* AuSr2Ge3 [No. 69], neutral Va_Au, 24-atom simulation cell: r2SCAN meta-GGA mean outward shift of the defect site's first shell of neighbours -0.073 Å, largest shift of a host atom 0.081 Å
* Co3Ti4 [No. 148], neutral Va_Ti (next to 7 Co and 7 Ti), 28-atom simulation cell: DFT (PBEsol) mean outward shift of the defect site's first shell of neighbours -0.188 Å, largest shift of a host atom 2.415 Å